Calculated properties

Calculations on ScAgO<sub>2</sub> in P6<sub>3</sub>/mmc, No. 194 (under 4 GPa pressure) with DFT-r2SCAN (remark: without LO-TO splitting) yield a highest-frequency Γ mode without LO–TO splitting of 696 cm-1.
Calculations on D022 TiAl3 in I4/mmm with MACE-MPA-0 (machine-learned potential) (remark: without LO-TO splitting) yield a highest-frequency Γ mode without LO–TO splitting of 335 cm-1.
With DFT-r2SCAN, we obtain for B<sub>2</sub>NP in P-4m2, No. 115 (+2.4% (110) biaxial strain) (remark: without LO-TO splitting) a highest-frequency Γ mode without LO–TO splitting of 953 cm-1.
Calculations on TaMoSi<sub>2</sub>P<sub>2</sub> in P4mm, No. 99 with DFT-PBEsol (remark: without LO-TO splitting) yield a highest-frequency Γ mode without LO–TO splitting of 484 cm-1.